Calculated properties

HSE12s gives trigonal MgAl11N8As4 (P3m1) (middle pair) a density of states within about 0.4 eV of the Fermi level of 0.069 states/eV per atom.